Computed values

We ran HSE06 on r2SCAN geometries on a Zn atom (bonded to 5 O; 3.97 Å from the defect) at interstitial H (charge +1; as a hydroxyl; nearest metals Zn at 2.5 Å, Zn at 2.5 Å, Zn at 2.5 Å, Zn at 2.6 Å and Zn at 2.8 Å) in amorphous multicomponent oxide with In, Ga and Zn cations in a mole ratio of 5:1:6 (remark: such values missed their lab check; a learned potential made the glass; includes a lasting rearrangement of the glass; the sign means little, as η is near 1) and found that its quadrupole coupling C_Q of ⁶⁷Zn is -25.3 MHz. When HF oxidative addition at Rh(Me-amd)(CO)<sub>2</sub> forming RhH(Me-amd)F(CO)<sub>2</sub> in the gas phase (Me-amd: N,N'-dimethylacetamidinate) is calculated with ωB97X-D3(BJ), the activation entropy at 298 K and 1 bar (from separated reactants, singlet path) is -142.0 J/(mol K) and the zero-point contribution to the activation enthalpy (from separated reactants, singlet path) is -1.2 kJ/mol. When an O atom (in C2H3O2; bonded to C, and to Hf of the surface) of reacted acetic acid (split into C2H3O2 (on Hf) and H (on O)) on bare amorphous HfO2 (coverage 0.84 per nm²) is calculated with PBEsol ΔSCF on r2SCAN+rVV10 geometries (remark: its lab check passed, but had no case like this; one small patch, and a learned potential made the glass; other products may be lower), the core-level O 1s binding energy (from the vacuum level of the adsorbate-free surface, calibrated to one measured line) is 537.18 eV and the core-level O 1s binding-energy shift (relative to the substrate's own line) is 1.40 eV. We ran rev-vdW-DF2 on the reaction NiCp(NO)* → Ni(NO)* + (Cp)* on Ni-terminated δ-Ni2Si(100) (axes b < a < c) precovered with 4.8 I per nm² (1.05 nm² cell) (remark: this method missed its lab check on clean surfaces' barriers; the saddle has no imaginary mode on a rigid slab) and found that its activation barrier from the adsorbed reactant is 0.90 eV and its energy of the transition state relative to the gas-phase reactant is -0.53 eV.